Q: What does HSE06 give for Ag5CrCl8 (space group Cmmm)?
A: The maximum absolute site-projected moment within Cr spheres is 2.79 μ_B.

Task: estimate the HSE06 result for LiMgZnF6 (space group P42nm).
Answer: maximum absolute site-projected moment within Zn spheres 0.30 μ_B and maximum absolute site-projected moment within F spheres 0.20 μ_B

Q: What does HSE06 give for monoclinic Tl2AgUBr8 (space group P2/m, monoclinic)?
A: The maximum absolute site-projected moment within U spheres is 1.18 μ_B.

Task: estimate the HSE06 result for AgPdF4 (space group I4/mcm).
Answer: maximum absolute site-projected moment within Pd spheres 0.61 μ_B

Q: What does HSE06 give for monoclinic CaLa2Cr2Ti2O12 (space group C2, monoclinic)?
A: The maximum absolute site-projected moment within Cr spheres is 1.64 μ_B.

Q: What does HSE06 give for monoclinic La3VO5(OH)3 (space group P2_1/m, monoclinic)?
A: The maximum absolute site-projected moment within V spheres is 0.72 μ_B.

Q: What does HSE06 give for Fr2NbIBr5 (space group I4mm)?
A: The maximum absolute site-projected moment within Nb spheres is 0.70 μ_B.

Task: estimate the HSE06 result for monoclinic K3PdF6 (space group P2_1/c, monoclinic).
Answer: maximum absolute site-projected moment within Pd spheres 0.62 μ_B and maximum absolute site-projected moment within F spheres 0.12 μ_B

Task: estimate the HSE06 result for trigonal SrMn2Cl6 (space group P-31m, trigonal).
Answer: maximum absolute site-projected moment within Mn spheres 4.50 μ_B

Task: estimate the HSE06 result for glaserite-type Na3Fe(PO4)2.
Answer: maximum absolute site-projected moment within Fe spheres 4.10 μ_B

Q: What does HSE06 give for KSrPtO3 (space group C2/m)?
A: The maximum absolute site-projected moment within Pt spheres is 0.42 μ_B and the maximum absolute site-projected moment within O spheres is 0.26 μ_B.

Q: What does HSE06 give for C12H24Cl4CuN6O8S2 (space group P-1)?
A: The maximum absolute site-projected moment within Cu spheres is 0.72 μ_B.

Task: estimate the HSE06 result for orthorhombic MgCr2O(PO4)2 (space group Pnma, orthorhombic).
Answer: maximum absolute site-projected moment within Cr spheres 2.47 μ_B

Task: estimate the HSE06 result for triclinic K2InTiBr6 (space group P-1, triclinic).
Answer: maximum absolute site-projected moment within Ti spheres 0.87 μ_B

Q: What does HSE06 give for monoclinic Ni2CoSe4 (space group Cm, monoclinic)?
A: The maximum absolute site-projected moment within Ni spheres is 1.29 μ_B and the maximum absolute site-projected moment within Co spheres is 0.13 μ_B.

Task: estimate the HSE06 result for VOF2 (space group P2).
Answer: maximum absolute site-projected moment within V spheres 0.74 μ_B and maximum absolute site-projected moment within O spheres 0.12 μ_B

Task: estimate the HSE06 result for Cs4CeF7 (space group C2/m).
Answer: maximum absolute site-projected moment within Ce spheres 0.93 μ_B

Q: What does HSE06 give for ZnMn2SnO6 (space group R3)?
A: The maximum absolute site-projected moment within Mn spheres is 4.09 μ_B.

Task: estimate the HSE06 result for trigonal CuIrAsO6 (space group P-31c, trigonal).
Answer: maximum absolute site-projected moment within Cu spheres 0.84 μ_B, maximum absolute site-projected moment within Ir spheres 0.83 μ_B and maximum absolute site-projected moment within O spheres 0.19 μ_B

Q: What does HSE06 give for tetragonal TlLaCu2F8 (space group I422, tetragonal)?
A: The maximum absolute site-projected moment within Cu spheres is 0.81 μ_B.

Q: What does HSE06 give for monoclinic SrCa2MnCl8 (space group P2/m, monoclinic)?
A: The maximum absolute site-projected moment within Mn spheres is 4.52 μ_B.

Q: What does HSE06 give for rhombohedral Bi2CoTiO6 (space group R3, rhombohedral)?
A: The maximum absolute site-projected moment within Co spheres is 2.60 μ_B.

Task: estimate the HSE06 result for Rb2CaNiF6 (space group Fm-3m).
Answer: maximum absolute site-projected moment within Ni spheres 1.77 μ_B

Q: What does HSE06 give for orthorhombic La3PtO7 (space group Cmcm, orthorhombic)?
A: The maximum absolute site-projected moment within Pt spheres is 0.39 μ_B and the maximum absolute site-projected moment within O spheres is 0.11 μ_B.